First-principles data

At the r²SCAN ΔSCF on r²SCAN+rVV10 geometries level, a C atom (in C6H16HfN2; bonded to 3 H and C; C-C 1.53 Å) of the adsorbed product of the step O-H* + O-Hf(NEtMe)3* → (O)2Hf(NEtMe)2* + HNEtMe (earlier: Hf(NEtMe)4 binds at O-H and loses NEtMe as HNEtMe) on hydroxylated (001) face of monoclinic-phase ZrO₂ bearing 7.5 bridging OH groups per square nanometer (surface concentration Γ = 0.93 nm⁻²) (remark: not checked against measurements; the product may have lower forms) shows a core-level C 1s binding-energy shift (relative to C bonded to 3 H and C in gaseous Hf(NEtMe)4) of -0.72 eV, an initial-state part of the C 1s shift (relative to C bonded to 3 H and C in gaseous Hf(NEtMe)4) of 0.23 eV and a final-state (screening) part of the C 1s shift (relative to C bonded to 3 H and C in gaseous Hf(NEtMe)4) of -0.95 eV. According to PBEsol ΔSCF on r²SCAN+rVV10 geometries, a C atom (bonded to H and 2 C; one of 3 alike) of intact adsorbed pyridine on hydroxylated α-Al2O3(0001), with 5.1 terminal OH and 5.1 bridging OH per nm² (coverage 0.73 per nm²) (remark: not checked against measurements; a bond of the surface opens) has a core-level C 1s binding-energy shift (relative to C bonded to H and 2 C in gaseous pyridine, a mean over 3 such atoms) of 0.48 eV. According to PBEsol ΔSCF on r²SCAN+rVV10 geometries, a C atom (in a molecule with no bond to the surface; bonded to H and 2 C; one of 5 alike) of intact adsorbed SiPh(OMe)3 on amorphous SiO2 with 4.1 Si-CH3 per nm² (coverage 0.69 per nm²) (remark: not checked against measurements; one small patch, and a learned potential made the glass) has a core-level C 1s binding-energy shift (relative to C bonded to H and 2 C in gaseous SiPh(OMe)3, a mean over 5 such atoms) of -1.08 eV. At the HSE06 ΔSCF on r²SCAN+rVV10 geometries level, a C atom (bonded to 2 H, C and S) of intact adsorbed BuSH on bare monoclinic HfO2(-111) (coverage 0.76 per nm²) (remark: not checked against measurements) shows a core-level C 1s binding-energy shift (relative to C bonded to 2 H, C and S in gaseous BuSH) of -0.47 eV. At the PBEsol ΔSCF on HSE06 geometries level, a C atom (bonded to 4 Si at 1.79 to 1.86 Å; 2.5 Å from the defect's centre; 1.6 Å into the 4H-SiC from the interface at the Si face (0001) of 4H-SiC) at a C dangling bond (backed by three Si, a C adatom over a second-layer C) with N in place of the C (charge -1; spin moment 1 μB; 0.3 Å into the amorphous SiO2 from the interface at the Si face (0001) of 4H-SiC) in a stack of SiO₂ on 4H-SiC(0001) and (000-1) (remark: atoms' shifts narrowly missed their lab check; one small model of the interface; the mean of any spin-split line; its carriers may lie in a trap of the stack's own; atoms move off their sites) shows a core-level C 1s binding-energy shift (relative to the same atom without the defect) of 0.11 eV.